Calculated properties

- inverse spinel MgIn<sub>2</sub>O<sub>4</sub> (Imma, #74): r2SCAN volumetric mass density 6.03 g cm⁻³, signed distance to the hull of all other phases (positive above) 33 meV per atom, cohesive energy of the solid 4.68 eV atom⁻¹